DFT results

* a-SiO2 (1.4 free OH nm⁻²), etch step (*O)2Si(OH)2 + H2O(g) → (*O)Si(OH)3 + *OH (H2O breaking the Si-O back bond; once the site has reacted with 1 H2O), at the Si that starts bonded to O at 1.61, O at 1.63, O at 1.63 and O at 1.64 Å, whose 1.61 Å bond breaks, 1.45 nm² cell: transition-state theory on r2SCAN+rVV10 (remark: this method missed its lab check on barriers; one patch of a glass that a learned potential made; one site of one small amorphous model; the surface is metastable, as it has a lower form) log10 of the reaction rate per free site in s⁻¹ from the gas phase at 1 Torr and 250 °C -6.8, log10 of the reaction rate per free site in s⁻¹ from the gas phase at 1 Torr and 600 °C -3.4, log base 10 of the per-second reaction rate constant of the adsorbed species at 25 °C -13.6, log base 10 of the per-second reaction rate constant of the adsorbed species at 250 °C -2.8, log base 10 of the per-second reaction rate constant of the adsorbed species at 600 °C 3.0